DFT results

1. LiICl6 (space group C2/m): r2SCAN shifted to the HSE06 gap with spin–orbit coupling refractive index for 589 nm light polarised parallel to the b-axis 2.57, refractive index at 589 nm nearly normal to the bc plane 2.60, refractive index (589 nm, 3° from c) 2.65
2. Li2Ca3MgSi2N6 (space group C2/m): r2SCAN shifted to the HSE06 gap index of refraction at 21° to the a-axis for a wavelength of 589 nm 2.13, refractive index (589 nm, 31° from c) 2.14, refractive index for 589 nm light polarised parallel to the b-axis 2.14
3. CsRbRuF6 (space group P312): r2SCAN shifted to the HSE06 gap n⊥c (λ = 589 nm) 1.48, refractive index at 589 nm for light polarized along c 1.47
4. Ag2RuF6 (space group P42/mnm): r2SCAN shifted to the HSE06 gap n⊥c (λ = 589 nm) 1.86, refractive index at 589 nm for light polarized along c 1.81
5. KPbCr2F9 (space group Pnma): r2SCAN+U shifted to the HSE06 gap refractive index along the a axis at 589 nm 1.61, refractive index for 589 nm light polarised parallel to the b-axis 1.59, refractive index at 589 nm for light polarized along c 1.61
6. C13H16BNO2 (space group C2/c): r2SCAN+rVV10 shifted to the HSE06 gap index of refraction at 9° to the a-axis for a wavelength of 589 nm 1.52, refractive index at 589 nm approximately along c* 1.70, refractive index for 589 nm light polarised parallel to the b-axis 1.89
7. gadolinium orthogallate (space group R-3c): r2SCAN shifted to the HSE06 gap n⊥c (λ = 589 nm) 2.08, refractive index at 589 nm for light polarized along c 2.01
8. CrO3 (space group Ama2): r2SCAN+rVV10 shifted to the HSE06 gap refractive index along the a axis at 589 nm 2.25, refractive index for 589 nm light polarised parallel to the b-axis 2.38, refractive index at 589 nm for light polarized along c 2.37 [experimental value: CrO3 (Ama2): refractive index 1.874 (film, at 564 nm), refractive index 1.634 (film, at 193 nm)]